Calculated properties

Calculations on GaIn2P3 [No. 44] with GGA-PBEsol yield a V/N of 24 A^3/atom. With GGA-PBEsol, we obtain for Bi3SbS3Te3 [No. 8] a cell length a of 19.96 Å, a unit-cell parameter b of 4.160 Å, a lattice parameter c of 7.184 Å, a density of 6.888 g cm⁻³, a mean nearest-neighbor separation of 2.811 Å and a ∠(a, c) of the conventional cell of 97.13 deg. Calculations on V_Se[0] in ZnSnSeTe [No. 160] (28-atom cell, from the pure elements) with PET-MAD-S 1.6 (machine-learned potential) (remark: doubtful: it includes the strain energy of another functional's geometry) yield a ΔEf of 2.4 eV. With PET-OMAD-S (machine-learned potential), we obtain for Hf_Zn in β-brass (ZnCu) [No. 221] (1 in 16) a substitution energy of 0.6 eV.